At the r2SCAN+rVV10 level, PbCdZn4BeIn8Se20 (P1) shows a V/N of 26.5 Å³ per atom.
At the r2SCAN level, a LiRhZnSn(110) slab (F-43m) (remark: on (110), next to Rh) shows a kinetic barrier to dissociation of surface-bound H2 with the r2SCAN meta-GGA of 0.02 eV, a H2 dissociation TS energy (r2SCAN) of -0.19 eV and an energy of dissociatively adsorbed H2 with adjacent fragments, using the r²SCAN functional of -0.42 eV.
At the r2SCAN level, CoSn3O7 (P-1) shows a density of 6.68 g/cm3, a ΔE vs. competing phases of 68 meV per atom and a cohesive energy (E_coh) of 4.80 eV per atom.
At the r2SCAN+rVV10 level, a scheelite-type CaMoO4(112) slab (I4_1/a) shows a surface energy σ of 0.80 J m⁻².